First-principles data

When N_As-v_As in zinc-blende gallium monoarsenide in F-43m (charge -1, C1 symmetry) is calculated with RPBE at r2SCAN's lattice, the mean distance from N to 4 Ga neighbours (for the defect's N, 64-site cell, one k-point) is 2.085 Å.